Crystal, Space group, System, Theory, Remark, Result
orthorhombic ordered Ta0.25Nb0.75N, Pmm2, "neutral Nb vacancy (site 3 of 3), 32-atom simulation cell", DFT-r2SCAN, -, DOS within ~0.4 eV of EF 0.246 states/eV per atom
orthorhombic Ni2Cu3, Immm, -, PET-OMat-S (machine-learned potential), -, polycrystalline shear modulus in the Voigt-Reuss-Hill approximation 68.97 GPa; isotropic Young's modulus in the Voigt–Reuss–Hill (VRH) scheme 181.9 GPa
tetragonal Ge5HfN8, I-4, "Al atom occupying a Ge lattice site (site 2 of 2), 1 of 10 replaced", PET-OMat-S (machine-learned potential), -, substitution energy E_sub -1.86 eV
L12 FeCu3, -, -, DFT-PBEsol, not the ground state; doubtful, DOS within ~0.4 eV of EF 1.177 states/eV per atom; near-EF spin polarization -78.84 %; enthalpy of mixing ΔH_mix with respect to pure Fm-3m copper and Fm-3m iron 219.1 meV per atom
hexagonal Cs2GeCS, P-6m2, -, MACE-MPA-0 (machine-learned potential), -, cell volume per atom 28.7 Å³/atom
(1 0 1)-oriented ThCr2Si2-type BaRu2As2 surface, I4/mmm, 11.8 Å slab, DFT-PBEsol, -, average nearest-neighbour interatomic distance 2.592 Å; geometric slab thickness excluding atomic radii 10.62 Å; shortest interatomic contact 2.364 Å
trigonal CrMoN2, P3m1, -, DFT-PBE, doubtful: it includes the strain energy of another functional's geometry, formation energy per atom -0.39 eV/atom
(0 1 0)-oriented monoclinic TiPdSi2 surface, P2_1/m, 3.5 Å slab, DFT (LDA), -, DOS within ~0.2 eV of EF 0.832 states/eV per atom
monoclinic GeSi2N4, Cc, -, DFT-PBE, -, cell volume per atom 10.3 Å³/atom
monoclinic Ga6PNAs3Sb, Cm, -, DFT-PBE, -, cell volume per atom 21.8 Å³/atom
Hf8N5, P-4m2, -, r2SCAN+rVV10, -, DOS within ~0.4 eV of EF 0.431 states/eV per atom
monoclinic YScTa2O8, P2, -, DFT-PBEsol, -, polycrystalline shear modulus in the Voigt-Reuss-Hill approximation 49.74 GPa; isotropic Young's modulus in the Voigt–Reuss–Hill (VRH) scheme 132.7 GPa; Poisson's ratio (Voigt–Reuss–Hill average) 0.334; longitudinal wave velocity of the polycrystalline aggregate 5.279 km s⁻¹; transverse elastic wave velocity in the polycrystal 2.638 km s⁻¹; Debye temperature (elastic) 384.0 K
Pb2STe, C2/m, "(010) surface, 4.4 Å film", DFT-PBE, -, CBM depth below vacuum 3.26 eV
(10-10)-oriented trigonal Li5Al4 surface, P-3m1, 7.7 Å slab, DFT-PBE, -, workfunction 3.09 eV
ReO3-type WO3, -, "neutral O vacancy, 32-atom simulation cell", DFT-PBE, -, mean radial displacement of the defect's first coordination shell (positive outward) 0.104 Å; largest host-atom relaxation distance 0.104 Å
Ni4InSb, P-6m2, -, DFT-PBE, -, formation energy per atom -0.10 eV/atom
GaAlSeS2, Cm, -, rev-vdW-DF2, doubtful: it includes the strain energy of another functional's geometry, mixing energy relative to GaAlS3 and GaAlSe3 in the Cm structure 1.051 meV per atom
(0 1 0)-oriented orthorhombic Sr2Si surface, -, 7.7 Å slab, PET-OMAD-S (machine-learned potential), -, γ_surf 0.61 J/m²
orthorhombic Sc2ZrAs2Se2, Pmmm, "Sn atom occupying a Sc lattice site (next to 4 As and 2 Se), 25% Sn doping, +4.5% biaxial strain in the (010) plane ({001} in the parent tetragonal cell)", DFT-r2SCAN, -, DOS within ~0.4 eV of EF 0.268 states/eV per atom
(0 0 1)-oriented orthorhombic BaS2 surface, Cmcm, 12.0 Å slab, PBE+D3(BJ), -, CBM depth below vacuum 2.92 eV
(11-20)-oriented trigonal ordered Hg0.5Zn0.5Se surface, P3m1, 4.1 Å slab, DFT-PBE, -, E_vac − E_VBM 5.80 eV
trigonal WN, P3m1, "C atom occupying a N lattice site, +1.2% biaxial strain in the (0001) plane, 1/18 doping", DFT-PBE, -, "cell parameter a 2.906 Å; cell length c 2.874 Å; ⟨dNN⟩ (dopant site, 6-fold coordination) 2.194 Å; ΔV_atom/V_atom -0.087 %"
WMo, C2/m, "Ta substituting for W (next to 4 Mo and 4 W), 1 in 12", SevenNet-l3i5 (machine-learned potential), -, substitution energy E_sub -0.55 eV
Sr2ZnWO6, P21/c, -, HSE06@PBE, -, calculated lowest direct band-gap energy E_dir 5.091 eV